DFT results

- KCuSe in P63/mmc, (11-20) face, film thickness 8.2 Å: r²SCAN+rVV10 surface energy 0.51 J/m²
- TiNi4Cu in F-43m: HSE06 density of states within about 0.4 eV of the Fermi level 0.427 states/eV per atom
- AuAgS4 in P2/c: r²SCAN lattice constant a 8.049 Å, lattice constant b 4.243 Å, lattice constant c 8.654 Å
- YCoC in P42/mmc, nitrogen-on-carbon substitution (N_C), 1 of 8 replaced: PBEsol substitution energy -2.30 eV
- BaPdSn3 in I4mm: PBEsol density of states within about 0.4 eV of the Fermi level 0.348 states/eV per atom
- SrCo2Al9 in P6/mmm: WC density of states within about 0.4 eV of the Fermi level 0.210 states/eV per atom
- Hg2Zn4STe5 in Cm, neutral missing mercury atom (v_Hg) (next to 1 S and 3 Te), 36-atom simulation cell, with respect to the elemental phases: PBEsol formation energy 1.53 eV
- MgC2 in P42/mnm, (100) face, film thickness 15.7 Å: HISS computed band gap 3.81 eV
- Ca2CuFeO3Se in P4/nmm, (100) surface, 5.7 Å film: PBEsol work function 3.46 eV
- RhNiP in P4/nmm, (100) face, film thickness 8.7 Å: HISS density of states within about 0.2 eV of the Fermi level 0.217 states/eV per atom
- Nb5B2P in I4/mcm: r²SCAN density of states within about 0.4 eV of the Fermi level 0.262 states/eV per atom
- BaAu2Sn in R-3m, (10-10) face, film thickness 8.2 Å: rMS-RPBEl (remark: doubtful: it includes the strain energy of another functional's geometry) surface energy 0.52 J/m²
- SrMg2As2 in P-3m1, (11-20) surface, 8.8 Å film: LDA ionization energy 4.47 eV
- Sr14CaMg in P4/mmm, neutral Sr vacancy (site 4 of 5), 32-atom cell, from the pure elements: mBEEF (remark: doubtful: it includes the strain energy of another functional's geometry) formation energy 1.19 eV
- RhAl3 in P63/mmc, (11-20) face, film thickness 10.6 Å: HISS density of states within about 0.2 eV of the Fermi level 0.202 states/eV per atom
- Pd2Te3 in R-3m, neutral palladium self-interstitial (Pd_i), supercell size: 35 atoms: HSE06 density of states within about 0.4 eV of the Fermi level 0.450 states/eV per atom